Simulation summary

Q: What does HSE06 give for trigonal CsCuMn$_{2}$Cl$_{8}$ (space group #147)?
A: The calculated band gap is 0.8 eV.